Computed values

hexagonal La2O3 (P-3m1), interstitial Zn by DD-RSH-CAM => nearest-neighbour distance dNN of Zn (neighbour: O), charge +2 1.95 Å, nearest-neighbour distance dNN of Zn (neighbour: O), charge 0 2.50 Å, nearest-neighbour distance dNN of Zn (neighbour: O), charge -1 2.02 Å, nearest-neighbour distance dNN of Zn (neighbour: O), charge -3 2.07 Å, nearest-neighbour distance dNN of Zn (neighbour: O), charge -4 2.10 Å
tetragonal perovskite barium titanate, Zn_i by r²SCAN (remark: the perfect host is probably unstable at 0 K) => nearest-neighbour distance dNN of Zn (neighbour: O), charge +2 1.95 Å
HfZrO4 (HZO) (#65), Zn_Zr by r²SCAN => nearest-neighbour distance dNN of Zn (neighbour: O), charge +3 1.87 Å, magnitude of the Zn displacement from its lattice site for defect charge +3 1.41 Å, nearest-neighbour distance dNN of Zn (neighbour: O), charge +2 1.88 Å, magnitude of the Zn displacement from its lattice site for defect charge +2 1.21 Å, nearest-neighbour distance dNN of Zn (neighbour: O), charge -1 2.09 Å, magnitude of the Zn displacement from its lattice site for defect charge -1 0.08 Å
wurtzite BeO (P63mc), interstitial Zn by DD-RSH-CAM (remark: the guest may have taken a host atom's site) => nearest-neighbour distance dNN of Zn (neighbour: O), charge +1 1.86 Å, nearest-neighbour distance dNN of Zn (neighbour: O), charge 0 1.89 Å
ferroelectric lithium tantalate, Zn_Ta by HSE06 (remark: this charge state isn't settled) => nearest-neighbour distance dNN of Zn (neighbour: O), charge +3 1.86 Å, magnitude of the Zn displacement from its lattice site for defect charge +3 1.75 Å, nearest-neighbour distance dNN of Zn (neighbour: O), charge +2 1.84 Å, magnitude of the Zn displacement from its lattice site for defect charge +2 1.06 Å, nearest-neighbour distance dNN of Zn (neighbour: O), charge -3 2.01 Å, magnitude of the Zn displacement from its lattice site for defect charge -3 0.03 Å
tetragonal lead titanate (#99), Zn_Ti by HSE06 (remark: this charge state isn't settled) => nearest-neighbour distance dNN of Zn (neighbour: O), charge 0 1.97 Å, magnitude of the Zn displacement from its lattice site for defect charge 0 0.12 Å, nearest-neighbour distance dNN of Zn (neighbour: O), charge -2 1.93 Å, magnitude of the Zn displacement from its lattice site for defect charge -2 0.17 Å
fluorite ceria, Zn_Ce by HSE06 => nearest-neighbour distance dNN of Zn (neighbour: O), charge +1 2.01 Å, magnitude of the Zn displacement from its lattice site for defect charge +1 0.77 Å, nearest-neighbour distance dNN of Zn (neighbour: O), charge 0 2.02 Å, magnitude of the Zn displacement from its lattice site for defect charge 0 0.59 Å, nearest-neighbour distance dNN of Zn (neighbour: O), charge -2 2.06 Å, magnitude of the Zn displacement from its lattice site for defect charge -2 0.66 Å
rhombohedral yttrium oxyfluoride, Zn_Y by DD-RSH-CAM (remark: this charge state isn't settled) => nearest-neighbour distance dNN of Zn (neighbour: O), charge -1 2.04 Å, magnitude of the Zn displacement from its lattice site for defect charge -1 0.46 Å, nearest-neighbour distance dNN of Zn (neighbour: O), charge -3 2.56 Å, magnitude of the Zn displacement from its lattice site for defect charge -3 0.04 Å